Calculated properties

We ran r2SCAN meta-GGA on tetragonal GeNbO (I4/mmm) and found that its cell volume per atom is 13 Å³ per atom.
We ran r2SCAN+DMFT at 600 K on V3MnGa2N2 (P63/mmc) (double counting: following, bands: r2scan, kelvin: 600) and found that its relative DMFT spectral weight of the magnetic ions at the poorer gap edge (taken as 0 for no gap or a gap set by a wide band) is 0.00 %.
We ran r2SCAN meta-GGA on cubic InNbO3 (Fd-3m) and found that its cell volume per atom is 15 Å³ per atom.
When tetragonal MnCo2Ga4 (P4/mmm) is calculated with r2SCAN meta-GGA, the mass density is 8.04 g cm⁻³, the cohesion energy is 3.59 eV atom⁻¹ and the N(EF) is 0.335 per eV per atom.
We ran r2SCAN meta-GGA on monoclinic GaAlB2O6 (C2/c) and found that its electronic contribution to the dielectric constant from r2SCAN is 3.31.
We ran r2SCAN meta-GGA on CrCu11 (P2/c) and found that its net magnetization is 0.0 Bohr magnetons per atom.
We ran r2SCAN+U on orthorhombic Sr3NiO4 (Pnnm) and found that its mass density is 5.40 g cm⁻³ and its decomposition energy (negative if stable) is 39 meV per atom.
We ran r2SCAN meta-GGA on tetragonal V12Fe5B2 (P4/mbm) and found that its cell volume per atom is 12 Å³ per atom.
When triclinic BiGaO2 (P-1) is calculated with r2SCAN+rVV10, the formation energy is -1.6 eV atom⁻¹.
When BaCu3PSe5 (P21/m) is calculated with r2SCAN meta-GGA, the net magnetization is 0.0 Bohr magnetons per atom.
When Cu2Be2O5 (C2) is calculated with r2SCAN meta-GGA, the mass density is 4.48 g cm⁻³, the decomposition energy (negative if stable) is 64 meV per atom, the cohesion energy is 4.90 eV atom⁻¹ and the N(EF) is 0.07 per eV per atom.
We ran r2SCAN meta-GGA on trigonal Cr2Zn (P-3m1) and found that its cell volume per atom is 14 Å³ per atom.
We ran r2SCAN meta-GGA on the (10-11) surface of Lu2Fe3Co4B3 (P6/mmm) and found that its surface formation energy is 2.6 J m-2.
When orthorhombic lithium aluminum hydride (Pnma) is calculated with r2SCAN meta-GGA, the mass density is 0.92 g cm⁻³, the decomposition energy (negative if stable) is 40 meV per atom and the cohesion energy is 2.61 eV atom⁻¹. Experiment gives LiAlH4 (P21/c) a density of 0.917 g/cm³ (relative density) and a cohesive energy of 1472.7 kJ/mol (298 K).
When Sc2TiAl (P63/mcm) is calculated with r2SCAN meta-GGA (remark: the magnetic order is undecided), the net magnetization is 0.5 Bohr magnetons per atom.
When triclinic Cu2Hg2SnO5 (P1) is calculated with r2SCAN+rVV10, the maximum local magnetic moment is 0.60 μB, the net magnetization is 0.00 T and the magnitude of the spin polarization at the Fermi level is 0.00 %.